- SiH2Cl2 adsorbed on the W(110) surface: detailed balance with unit sticking on rev-vdW-DF2 (remark: this method missed its lab check on binding energies; some starts fell apart, so it may be short-lived) lg(k_des/s⁻¹) at T = 200 °C -11.9, lg(k_des/s⁻¹) at T = 300 °C -6.9, lg(k_des/s⁻¹) at T = 400 °C -3.4
- gas-phase dissociative electron attachment e⁻ + GeMe3(NHtBu) → GeMe2(NHtBu) + CH3⁻: ωB97M-V//ωB97X-D3(BJ) (remark: not checked against measurements) thermochemical threshold E_th(0 K) 3.26 eV
- amorphous Al2O3 with 7.2 OH per nm², O atom (bonded to O and Al of the surface; accepting an H bond from O) of adsorbed atomic O, coverage 0.90 per nm²: r2SCAN ΔSCF on r2SCAN+rVV10 geometries (remark: one small patch, and a learned potential made the glass; the surface is metastable, as it has a lower form; at best metastable, as a reacted form is lower; a bond of the surface opens) O 1s initial-state shift vs. the substrate line 1.74 eV
- first transition state in the aqueous oxidation of the Si-Si bond of Si(OH)F2-SiH3 (a cluster model of silicon) by peracetic acid, 3 further explicit waters, etchant at 1 mol/L, multistep oxidation; at this point: Si-O forms and H transfer: B3LYP-D4/C-PCM r(Si–Si_leaving) 2.338 Å, unsigned wavenumber of the imaginary mode 145 cm^-1, length of the partially formed Si-O bond 2.323 Å, angle between the incoming and leaving groups at the reaction center 75 degrees
- Si–C bond scission in SiF3-CH3, a molecular model of low-k organosilicate glass, via acidic hydrolysis with H3O⁺ in water, 4 extra explicit H2O, [etchant] = 1 M, associative pathway: r2SCAN-D4/SMD//B3LYP-D4 (remark: this method missed its lab check; the change with temperature is unreliable; probably too high, as the hydronium must stay beside the bond) log10 of the pseudo-first-order Eyring rate constant per bond in s⁻¹ at 80 °C and 1 mol/L etchant -11.2, log10 of the pseudo-first-order Eyring rate constant per bond in s⁻¹ at 160 °C and 1 mol/L etchant -8.6
- bare Cu(111) surface, reaction OctPO3H2 → C8H18O3P* + H* (by O-H scission; OctPO3H2 = octylphosphonic acid), 1.48 nm² supercell: RPBE//r2SCAN+rVV10 (remark: not checked against measurements) energy of the adsorbed products relative to the separated reactants, with surface annealing 0.72 eV
- the reaction Ru(Me-amd)* → Ru(CH3NC(CH3)NCH2)* + H* on Ru/Si-terminated CsCl-type RuSi(110), Me-amd: N,N'-dimethylacetamidinate: rev-vdW-DF2 (remark: this method missed its lab check) E_TS − E_IS, with the adsorbed reactant as initial state 0.87 eV
- reaction cyclo[CH(Si)CHCHCHCH]* → (Cp)* + Si* on Si-terminated C49-TiSi2(021) (axes a < c < b): rev-vdW-DF2 (remark: not checked against measurements) reaction energy with each species adsorbed separately 0.12 eV
- GaAs (space group F-43m), substitutional Cd on the Ga sublattice at an anti-phase boundary on (110), translated along the interface relative to the ideal geometry, total charge -1: r2SCAN (VASP) (remark: not checked against measurements; the reference site may not be converged) ΔE_seg (site adjacent to the fault plane, nearest position, negative = segregation favored) 0.278 eV, ΔE_seg (most favorable site near the fault, negative = segregation favored) -0.112 eV
- orthorhombic Pca2_1 HfO2 with Al and Ce on 6.25% and 3.12% of the cation sites and compensating V_O on 1.56% of the O sites, fully relaxed, one Hf29Al2CeO63 SQS, lowest unconstrained polarization switching pathway found for 32 f.u.: DFT-PBEsol (remark: not checked against measurements) ferroelectric switching barrier 37.6 meV per formula unit
- free-standing (101) slab of polar orthorhombic (Pca21) HfO2 with 8 cation layers, polar axis along c, 1×2 cell, OH⁻ added to the positive face and H⁺ to the negative face, 3 of each per 73 Å² cell: r2SCAN+rVV10 (remark: not checked against measurements) average bond length d_avg in cation layer 1 counted from the face on the positive side of the polarization 2.098 Å, average bond length d_avg in cation layer 2 counted from the face on the positive side of the polarization 2.154 Å, average bond length d_avg in cation layer 3 counted from the face on the positive side of the polarization 2.158 Å, average bond length d_avg in cation layer 4 counted from the face on the positive side of the polarization 2.135 Å, average bond length d_avg in cation layer 5 counted from the face on the positive side of the polarization 2.131 Å, average bond length d_avg in cation layer 6 counted from the face on the positive side of the polarization 2.130 Å
- interfacial Ni at coincident Mo(001)/TiN(001), area per solute 0.79 nm², supercell with 8:9 surface cells, rotation angle 45°, in-plane strains in TiN of -0.7% and -0.7%: DFT-PBEsol (remark: the same calculation in r2SCAN missed its lab check; an idealized interface, with no sites tried inside the TiN) Rice-Wang change in work of separation per solute atom, solute on the Mo fracture surface (negative if embrittling) 1.06 eV
- gas-phase dissociation MoCp(CO)2⁺ → Mo(CO)2 + Cp⁺: ωB97M-V//ωB97X-D3(BJ) (remark: not checked against measurements; a ground state's spin is unsure) dissociation energy (T = 0 K) 6.02 eV
- ionization equilibrium HNCS ⇌ H⁺ + NCS⁻ (aqueous), ligand, in any protonation state: thiocyanate: ωB97M-V/SMD//B3LYP-D4 with 12 explicit outer waters (remark: the method's mean absolute error on like measurements is 1.1 log units; a structure keeps a stray imaginary mode) pKa (25 °C) -2.5, standard reaction free energy ΔG° at 25 °C -14.1 kJ/mol
- hydroxylated m-ZrO2(-111) with 4.5 bridging OH/nm², reaction O-H* + Ru(tmm)(CO)3 → O-Ru(CO)3(tmm·H)* (Ru(tmm)(CO)3 = tricarbonyl(trimethylenemethane)ruthenium) at a full inhibitor layer of trimethoxy(propyl)silane (bound by Si(nPr)(OMe)3 + H* → SiC5H13O2* + CH4O; 2.3 per nm²), less one molecule per cell,, 1.33 nm² supercell, gas pressure 10 Pa: transition-state theory on rev-vdW-DF2//r2SCAN+rVV10 (remark: not checked against measurements; from a constrained structure, not a true saddle; the product can fall back, so it assumes a further step that takes 1 s; the true top may be higher; with estimated vibrations) log10 of the site-normalized net reaction rate in s⁻¹ at 150 °C, with competing channels neglected -12.5, log10 of the site-normalized net reaction rate in s⁻¹ at 250 °C, with competing channels neglected -12.7, log10 of the site-normalized net reaction rate in s⁻¹ at 350 °C, with competing channels neglected -12.8
- bare RuAl(110), surface Al atom (bonded to 6 Ru and 3 Al, and to 2 O and Ru of the adsorbate; 0.1 Å below the adsorbate-free surface's top heavy atom; one of 2 alike) beside intact adsorbed RuO4, coverage 1.00 per nm²: RPBE ΔSCF on r2SCAN+rVV10 geometries (remark: its lab check passed, but had no case like this; partly dissociated, with a bond stretched by over 18%; its calibration, in a metal, may not carry over; at best metastable, as a reacted form is lower) Al 2p3/2 core-electron binding energy (CEBE) from E_F on a scale anchored to one measured line 72.67 eV
- on Mo(321), the step Mo((CH3)3CN)(a) → Mo(a) + (CH3)3CN(a): harmonic transition-state theory on r2SCAN+rVV10//rev-vdW-DF2 (remark: the same calculation in rev-vdW-DF2 missed its lab check on barriers) log10 k_f(200 °C) in s⁻¹ 5.1, log10 k_f(300 °C) in s⁻¹ 6.4, log10 k_f(400 °C) in s⁻¹ 7.4, log10 of the reverse rate constant in s⁻¹ at 300 °C, per site at unit coverages 7.3
- antipolar o-ZrO2 (Pbca) with 12.5% Sm cation substitution compensated by 3.12% vacancies on the O sublattice, cell and ions relaxed to zero stress, single Zr28Sm4O62 SQS cell: DFT-r2SCAN (remark: not checked against measurements; a more distorted form of the stress-free polar phase is lower) E − E_Pca2_1 -12.2 meV per formula unit
- gaseous MoCl2(OH), name: dichloro(hydroxo)molybdenum: ωB97X-D3(BJ) stockholder (Hirshfeld) charge on Mo 0.61 e, Hirshfeld partial charge on each chlorine atom -0.23 e, Hirshfeld (stockholder) charge of coordinated OH -0.16 e, integrated spin density on the Mo atom (Hirshfeld partitioning) 2.69, unpaired spin population on each chlorine from Hirshfeld analysis 0.11, OH ligand Hirshfeld spin population 0.08
- wurtzite ZnO, defect pair of a zinc monovacancy and indium incorporated on the zinc sublattice, charge +1, spin 1, about Cs symmetry, nucleus: O with 3 Zn at 1.91 to 1.94 Å, 3.56 Å from the atom with the most spin: DFT-HSE06 ¹⁷O HFC principal value A_ii (lowest in magnitude) -0.06 MHz, principal component of A(¹⁷O) with the second-largest magnitude -0.60 MHz, ¹⁷O HFC principal value A_ii (greatest in magnitude) -5.82 MHz, core-polarization contribution to the ¹⁷O isotropic hyperfine coupling constant 1.70 MHz
- alpha-AlF3 (space group R-3c), interstitial Co: r2SCAN with HSE06 band edges (remark: a lower state may be missing; less sure for a partly filled d or f shell; the host's gap may be too narrow) E(+1/−1) - E_VBM 8.84 eV, E_CBM - E(+1/−1) 1.68 eV, E(−1/−2) - E_VBM 10.21 eV, E_CBM - E(−1/−2) 0.31 eV
- beta-Si3N4, interstitial nitrogen, spin magnetic moments of 0 and 1 μB in charge states -1 and -2, respectively, metastable in charge state -1: DFT-r2SCAN (remark: one charge is never the lowest (negative U); this method missed its lab check) E(−1/−2) - E_VBM 3.33 eV, E_CBM - E(−1/−2) 1.66 eV
- Ta + Bi system (two neutral atoms in free space), lowest electronic state found, unrestricted calculation: scalar-relativistic MP2 (remark: unlike r2SCAN's) twice the total spin projection (2S_z) at 1.2 Å 0.00, twice the total spin projection (2S_z) at 2 Å 0.00, twice the total spin projection (2S_z) at 2.2 Å 0.00, twice the total spin projection (2S_z) at 2.4 Å 0.00
- CH3C(C)(CH3)NH2* dissociation into CH3C(C)CH3* and NH2* on Ir(111): harmonic transition-state theory on rev-vdW-DF2 (remark: this method missed its lab check on barriers) log10 k_f(200 °C) in s⁻¹ 5.4, log10 k_f(300 °C) in s⁻¹ 7.0, log10 k_f(400 °C) in s⁻¹ 8.2, log10 of the reverse rate constant in s⁻¹ at 300 °C, per site at unit coverages 4.1